Computed values

gas-phase dissociation MoCl3(OtBu) → MoCl3 + OtBu
functional: B2GP-PLYP-D3(BJ)//ωB97X-D3(BJ)
remark: not checked against measurements
bond dissociation energy at 0 K: 3.72 eV

gas-phase dissociation TiMe → Ti + CH3
functional: PBE0-D3(BJ)//ωB97X-D3(BJ)
remark: not checked against measurements; a ground state's spin is unsure
bond dissociation energy at 0 K: 2.48 eV